Simulation summary

ThGa<sub>6</sub>Te<sub>8</sub> [P6<sub>3</sub>/mmc, no. 194] by r²SCAN+D4 => magnetization M 0.00 Bohr magnetons per atom
TiCo<sub>16</sub>Zn<sub>15</sub>S<sub>32</sub> [P-4, no. 81] by r²SCAN => density 4.11 g cm⁻³, energy relative to competing phases 38 meV atom⁻¹, cohesive energy E<sub>c</sub> 3.81 eV/atom
Ti<sub>4</sub>PdTe<sub>8</sub> [P-3m1, no. 164] by r²SCAN => density 6.43 g cm⁻³, cohesive energy E<sub>c</sub> 3.92 eV/atom, electronic DOS g(E<sub>F</sub>) 0.412 per eV per atom
BeB<sub>2</sub>C<sub>2</sub> [P-42<sub>1</sub>m, no. 113] by r²SCAN => calculated smallest valence-to-conduction band separation at the same k-point 1.52 eV
W<sub>24</sub>N<sub>47</sub>Cl [P1, no. 1] by r²SCAN => density 5.78 g cm⁻³, energy relative to competing phases 196 meV atom⁻¹, cohesive energy E<sub>c</sub> 6.09 eV/atom
Zn<sub>2</sub>Na<sub>2</sub>O<sub>3</sub> [P4<sub>3</sub>2<sub>1</sub>2, no. 96] by r²SCAN => density 4.21 g cm⁻³, energy relative to competing phases -16 meV atom⁻¹, cohesive energy E<sub>c</sub> 3.53 eV/atom
orthorhombic Y2Mo3O12 [Pbcn] by PBEsol => magnetization M 0.00 Bohr magnetons per atom
Zn<sub>2</sub>PbO<sub>4</sub> [P4<sub>1</sub>22, no. 91] by r²SCAN+U => formation energy per atom -1.42 eV/atom
Mg5InSb4 [Cm] by r²SCAN => magnetization M 0.00 Bohr magnetons per atom
Ru<sub>3</sub>RhTl<sub>4</sub>O<sub>14</sub> [R-3m, no. 166] by r²SCAN (remark: the magnetic order is undecided) => magnetization M 0.10 Bohr magnetons per atom
Ba3Mg2Sn3 [Cmcm] by r²SCAN => rigidity modulus 20 GPa, Young's modulus 50 GPa
RhB [P6<sub>3</sub>/mmc, no. 194], (10-13) surface by r²SCAN => electron work function 4.75 eV